First-principles data

| Compound | Space group | System | Method | Remark | Result |
|---|---|---|---|---|---|
| 4H-SiC | P63mc | interstitial Rh, 4H polytype, charge +2, spin 1/2, about Cs symmetry, nucleus: Rh with 6 C at 2.16 to 2.32 Å and 5 Si at 2.16 to 2.63 Å, part of the defect and with the most spin | HSE06 | - | Voronoi spin population of the atom 0.529 electrons; integrated s spin density inside the atomic PAW sphere 0.001 electrons; atomic p spin population ρ_p (PAW sphere) -0.003 electrons; N_d↑ − N_d↓ in the atom's PAW sphere 0.534 electrons |
| o-hafnia | Pca2₁ | Al-vacancy pair (Al_Hf–V_O), charge +2, spin 1/2, on the O site with 4 Hf at a mean 2.18 Å, about C1 symmetry, nucleus: Hf with 7 O at 2.01 to 2.32 Å, 2.32 Å from the atom with the most spin | PBEsol on HSE06 geometries | the electron may be partly the host's own | Voronoi spin population of the atom -0.005 electrons |